compound & space group & system & method & remark & result & expt. \\
\hline
ordered AlSe0.5S0.5 & #164 & lattice parameters set to Ga2SeS values & r²SCAN+D3(BJ) & - & calculated electronic band gap 1.42 eV & - \\
InGaAlAs3 & Imm2 & -1% uniaxial strain along [010] & PET-OMat-S (machine-learned potential) & - & mean atomic volume 25.4 Å³ per atom & - \\
InBP2 & #160 & -3.6% biaxial strain in (0001), no Poisson relaxation & PBE & - & mean density of states in a window of roughly ±0.2 eV centred on EF 0.175 states/eV per atom; mean magnitude of the group velocity on the Fermi surface 4.195 10⁵ m/s; ΔE vs. the undeformed cell 26.84 meV atom⁻¹; mean in-plane stress σ∥ (positive = tensile) -6.378 GPa & - \\
NiPb2N2 & #139 & - & rev-vdW-DF2 & - & mean atomic volume 17.4 Å³ per atom & - \\
Y4LaN5 & #166 & (0001) plane strained biaxially by +2% & PBE & - & calculated electronic band gap 0.19 eV & - \\
Zr2PbSrO6 & #121 & - & r2SCAN & - & formation energy per atom -3.14 eV atom⁻¹ & - \\
HgMnBa2S4 & #123 & moments aligned ferromagnetically & PBE & - & mean atomic volume 30.1 Å³ per atom & - \\
Mn3CdTe4 & #164 & - & PBEsol & not the ground state & mean atomic volume 22.8 Å³ per atom & - \\
In2AlP3 & P3m1 & - & HSE06@PBE & - & calculated minimum direct band gap 1.770 eV & - \\
cubic TiPbO3 & #221 & - & PBEsol & - & lattice parameter along the a axis 3.918 Å; density 8.367 g/cm3; mean NN distance 2.121 Å & a = 3.97 Å (cubic); TiPbO3 (tetragonal, P4mm): density = 7.95 g/cm³ (single crystal, 293 K) \\
RuMnV2 & #123 & lattice parameters set to V2MnCo values & r2SCAN & - & mean density of states in a window of roughly ±0.2 eV centred on EF 0.656 states/eV per atom; mean magnitude of the group velocity on the Fermi surface 3.600 10⁵ m/s & - \\
NiCuAl2 & P4/mmm & - & PBE & - & formation energy per atom -0.44 eV atom⁻¹ & - \\
SnHfCa2O6 & #123 & - & rSCAN & doubtful: it includes the strain energy of another functional's geometry & formation energy per atom -2.92 eV atom⁻¹ & - \\
Cd2STe & P-4m2 & - & Stillinger-Weber (force field) & - & arithmetic mean of the Voigt and Reuss shear moduli 26.37 GPa; E_VRH 67.05 GPa; elastic stiffness constant C11 79.16 GPa; elastic stiffness constant C12 27.32 GPa; elastic stiffness constant C13 36.77 GPa; elastic stiffness constant C33 81.43 GPa & - \\
In6PAs4Sb & #146 & [1-100] axis strained uniaxially by +1% & PBE & - & average transverse strain -0.282 % & - \\
Mg2TiGeO6 & R3 & - & PBE & - & mean atomic volume 10.5 Å³ per atom & - \\